Computed values

Hg2 Pb1 S3 (Cc), fixed CdHg2S3 cell
functional: MS2
computed smallest direct gap: 1.760 eV

Au1 Mn2 Ru1 Sb2 (P-4m2), uniaxial ε_[110] = +3%, ε_⊥ = 0
functional: DFT (PBEsol)
magnetic moment: 1.20 μB/atom

Cd1 Pb2 S1 Sn1 Te3 (Pm)
functional: DFT (r2SCAN)
volume: 31.0 Å³/atom

O (oxygen) (P42/mnm), pressure: 3 GPa
functional: HSE06+D3
remark: doubtful: two programs disagree under rVV10
volume: 14.2 Å³/atom

Ge2 Se1 Te1 (Cm)
functional: hybrid DFT (HSE06)
remark: doubtful: it includes the strain energy of another functional's geometry
energy relative to the R3m order with 40% unlike pairs: 15.65 meV/atom

CsCl-type CoGa, uniaxially strained by +2.4% along [001]
functional: BLYP
density of states within about 0.2 eV of the Fermi level: 0.672 states/eV per atom
mean Fermi velocity: 2.704 10⁵ m/s
energy relative to the unstrained cell: -0.175 meV/atom
uniaxial stress, positive in tension: 0.215 GPa

Cu2 Li2 Pd1 (R-3m)
functional: DFT (PBEsol)
density of states within about 0.2 eV of the Fermi level: 0.264 states/eV per atom

Mg8 Rh1 U2 (P4/mmm)
functional: DFT (PBEsol)
magnetic moment: 0.63 μB/atom